InGaZnO₄ (amorphous, quench rate = 3 K/ps), In atom (bonded to 5 O; to 6 O without the defect; 2.15 Å from the defect) at an O vacancy (charge 0; the missing O was bonded to 1 In, 1 Ga and 2 Zn; nearest metals Ga at 1.5 Å, Zn at 1.5 Å, In at 2.2 Å, Zn at 2.5 Å and Zn at 3.6 Å) by DFT (r2SCAN) (remark: such values missed their lab check, which had only other elements; a learned potential made the glass) => ¹¹⁵In quadrupolar coupling constant C_Q 122 MHz, electric-field-gradient (EFG) asymmetry η 0.49
In-Zn-O in the amorphous phase (In:Zn at. ratio 1:1), In atom (bonded to 5 O at 2.08 to 2.42 Å), defect-free, quenched sample 2 by DFT (r2SCAN) (remark: such values missed their lab check, which had only other elements; a learned potential made the glass) => ¹¹⁵In quadrupolar coupling constant C_Q 175 MHz, electric-field-gradient (EFG) asymmetry η 0.50
In-Zn-O in the amorphous phase (In:Zn at. ratio 5:1), In atom (bonded to 6 O; 3.84 Å from the defect) at an O vacancy (charge 0; the missing O was bonded to 4 In; nearest metals In at 2.1 Å, In at 2.2 Å, In at 2.6 Å, In at 2.7 Å and Zn at 3.3 Å) by DFT (r2SCAN) (remark: such values missed their lab check, which had only other elements; a learned potential made the glass; the structure isn't a minimum in HSE06) => ¹¹⁵In quadrupolar coupling constant C_Q 190 MHz, electric-field-gradient (EFG) asymmetry η 0.64
amorphous In-Ga oxide (In:Ga = 3:1), In atom (with a share of the trapped electrons; neighbours O at 2.19, 2.20, 2.27, 2.42 and 2.44 Å; nearest metal In at 2.97 Å; 2.66 Å from the defect) at interstitial H (charge -1; as a hydroxyl; nearest metals In at 2.5 Å, In at 2.7 Å, In at 2.7 Å, In at 2.7 Å and In at 2.8 Å) by DFT (r2SCAN) (remark: such values missed their lab check, which had only other elements; a learned potential made the glass; it may ionize in a larger cell; metals trap two of the electrons, and in HSE06 such forms are almost never as stable as charge +1) => ¹¹⁵In quadrupolar coupling constant C_Q -207 MHz, electric-field-gradient (EFG) asymmetry η 0.36
non-crystalline In–Ga–Zn oxide with [In]:[Ga]:[Zn] = 10:1:1, In atom (bonded to 5 O at 2.08 to 2.32 Å), defect-free, quenched sample 2 by LAK on r2SCAN geometries (remark: such values missed their lab check, which had only other elements; a learned potential made the glass) => ¹¹⁵In quadrupolar coupling constant C_Q 347 MHz
amorphous In₂O₃ (a-In₂O₃), In atom (bonded to 5 O; 3.50 Å from the defect) at interstitial H (charge -1; as H on metal; nearest metals In at 1.8 Å, In at 2.0 Å, In at 2.8 Å, In at 3.2 Å and In at 3.3 Å) by LAK on r2SCAN geometries (remark: such values missed their lab check, which had only other elements; a learned potential made the glass; usually not the lowest form at this charge) => ¹¹⁵In quadrupolar coupling constant C_Q 261 MHz
amorphous In-Ga-Zn oxide (In:Ga:Zn = 4:1:1), In atom (bonded to 5 O; 3.50 Å from the defect) at interstitial H (charge -1; as a hydroxyl; nearest metals In at 2.5 Å, Zn at 2.6 Å, In at 2.7 Å, In at 2.7 Å and In at 3.0 Å) by HSE06 on r2SCAN geometries (remark: such values missed their lab check, which had only other elements; a learned potential made the glass; it may ionize in a larger cell; metals trap two of the electrons, and in HSE06 such forms are almost never as stable as charge +1) => ¹¹⁵In quadrupolar coupling constant C_Q 263 MHz
non-crystalline In–Ga–Zn oxide with [In]:[Ga]:[Zn] = 1:1:4, In atom (bonded to 6 O; 3.61 Å from the defect) at interstitial H (charge -1; as a hydroxyl; nearest metals Ga at 2.5 Å, Zn at 2.6 Å, Zn at 2.6 Å, In at 2.6 Å and Zn at 2.7 Å) by LAK on r2SCAN geometries (remark: such values missed their lab check, which had only other elements; a learned potential made the glass; it may ionize in a larger cell; metals trap two of the electrons, and in HSE06 such forms are almost never as stable as charge +1) => ¹¹⁵In quadrupolar coupling constant C_Q 246 MHz
non-crystalline In–Ga–Zn oxide with [In]:[Ga]:[Zn] = 2:1:1, In atom (bonded to 6 O; 3.41 Å from the defect) at interstitial H (charge -1; as H on metal; nearest metals Zn at 1.6 Å, In at 2.1 Å, Ga at 2.7 Å, Zn at 2.8 Å and In at 3.2 Å) by DFT (r2SCAN) (remark: such values missed their lab check, which had only other elements; a learned potential made the glass; usually not the lowest form at this charge) => ¹¹⁵In quadrupolar coupling constant C_Q 327 MHz, electric-field-gradient (EFG) asymmetry η 0.34
non-crystalline In–Ga–Zn oxide with [In]:[Ga]:[Zn] = 3:1:2, In atom (bonded to 6 O at 2.11 to 2.47 Å), defect-free, quenched sample 4 by HSE06 on r2SCAN geometries (remark: such values missed their lab check, which had only other elements; a learned potential made the glass) => ¹¹⁵In quadrupolar coupling constant C_Q 183 MHz
non-crystalline In–Ga–Zn oxide with [In]:[Ga]:[Zn] = 3:1:1, In atom (bonded to 5 O; 3.21 Å from the defect) at interstitial H (charge -1; as a hydroxyl; nearest metals In at 2.6 Å, In at 2.6 Å, In at 3.2 Å, Ga at 3.3 Å and Zn at 3.7 Å) by LAK on r2SCAN geometries (remark: such values missed their lab check, which had only other elements; a learned potential made the glass; metals trap two of the electrons, and in HSE06 such forms are almost never as stable as charge +1) => ¹¹⁵In quadrupolar coupling constant C_Q 327 MHz
non-crystalline In–Ga–Zn oxide with [In]:[Ga]:[Zn] = 2:2:1, In atom (bonded to 5 O; 3.26 Å from the defect) at interstitial H (charge -1; as a hydroxyl; nearest metals Ga at 2.4 Å, In at 2.4 Å, Zn at 2.5 Å, Zn at 2.7 Å and In at 3.1 Å) by DFT (r2SCAN) (remark: such values missed their lab check, which had only other elements; a learned potential made the glass; metals trap two of the electrons, and in HSE06 such forms are almost never as stable as charge +1; includes a lasting rearrangement of the glass) => ¹¹⁵In quadrupolar coupling constant C_Q -295 MHz, electric-field-gradient (EFG) asymmetry η 0.88
non-crystalline In–Ga–Zn oxide with [In]:[Ga]:[Zn] = 5:1:6, In atom (with a share of the trapped electrons; neighbours O at 2.12, 2.14 and 2.25 Å; nearest metal In at 2.98 Å; 2.99 Å from the defect) at an O vacancy holding one H (charge -1; as H on metal; the missing O was bonded to 1 In, 1 Ga and 1 Zn; nearest metals Ga at 1.8 Å, Zn at 2.1 Å, In at 2.7 Å, In at 3.0 Å and Zn at 3.0 Å) by HSE06 on r2SCAN geometries (remark: such values missed their lab check, which had only other elements; a learned potential made the glass; it may ionize in a larger cell; metals trap two of the electrons, and in HSE06 such forms are almost never as stable as charge +1; includes a lasting rearrangement of the glass) => ¹¹⁵In quadrupolar coupling constant C_Q 255 MHz, electric-field-gradient (EFG) asymmetry η 0.42
non-crystalline In–Ga–Zn oxide with [In]:[Ga]:[Zn] = 4:2:3, In atom (with a share of the trapped electrons; neighbours O at 2.06, 2.09 and 2.24 Å; nearest metal Ga at 2.66 Å; 3.84 Å from the defect) at an O vacancy holding one H (charge -1; as H on metal; the missing O was bonded to 2 In and 1 Ga; nearest metals Ga at 1.7 Å, In at 2.1 Å, Zn at 2.7 Å, In at 3.4 Å and Zn at 3.5 Å) by DFT (r2SCAN) (remark: such values missed their lab check, which had only other elements; a learned potential made the glass; it may ionize in a larger cell; metals trap two of the electrons, and in HSE06 such forms are almost never as stable as charge +1; includes a lasting rearrangement of the glass; the sign means little, as η is near 1) => ¹¹⁵In quadrupolar coupling constant C_Q -278 MHz, electric-field-gradient (EFG) asymmetry η 0.93
non-crystalline In–Ga–Zn oxide with [In]:[Ga]:[Zn] = 1:2:1, In atom (bonded to 6 O; 3.45 Å from the defect) at an O vacancy holding two H (charge 0; as two H on metals; the missing O was bonded to 3 In; nearest metals In at 2.1 Å, In at 2.1 Å, In at 2.1 Å, Ga at 3.2 Å and Zn at 3.7 Å) by DFT (r2SCAN) (remark: such values missed their lab check, which had only other elements; a learned potential made the glass) => ¹¹⁵In quadrupolar coupling constant C_Q 160 MHz, electric-field-gradient (EFG) asymmetry η 0.49
non-crystalline In–Ga–Zn oxide with [In]:[Ga]:[Zn] = 1:3:6, In atom (bonded to 4 O and 1 H; to 5 O without the defect; 1.92 Å from the defect) at an O vacancy holding one H (charge +1; as H on metal; the missing O was bonded to 1 In and 2 Zn; nearest metals Zn at 1.9 Å, In at 2.1 Å, Zn at 2.4 Å, Zn at 3.0 Å and Zn at 3.0 Å) by LAK on r2SCAN geometries (remark: such values missed their lab check, which had only other elements; a learned potential made the glass) => ¹¹⁵In quadrupolar coupling constant C_Q -305 MHz